Simulation summary

With HSE, we obtain for LiCu<sub>3</sub>HfTeS<sub>3</sub> (space group R3m) a net magnetic moment of 0.00 μB/atom.
With r2SCANh, we obtain for UZr<sub>23</sub>CO<sub>23</sub>N<sub>16</sub> (space group Pm) a net magnetic moment of 0.00 μB/atom.
With r²SCAN, we obtain for NaBiO<sub>3</sub> (space group Pnma) a net magnetic moment of 0.00 μB/atom.
With r²SCAN, we obtain for Al<sub>3</sub>AsP<sub>2</sub> (space group Cmc2<sub>1</sub>) a net magnetic moment of 0.00 μB/atom.
Calculations on CeCoC<sub>2</sub> (space group Amm2) with r²SCAN yield a net magnetic moment of 0.00 μB/atom.
Calculations on Ta<sub>2</sub>Co<sub>3</sub>Si (space group R-3m) with r²SCAN (remark: the magnetic order is undecided) yield a net magnetic moment of 0.19 μB/atom.
With rev-vdW-DF2, we obtain for Pb<sub>8</sub>Bi<sub>9</sub>Te<sub>9</sub> (space group C2/m) a net magnetic moment of 0.00 μB/atom.
Calculations on Cd<sub>16</sub>Zn<sub>15</sub>InNTe<sub>31</sub> (space group Cm) with HSEsol yield a net magnetic moment of 0.00 μB/atom.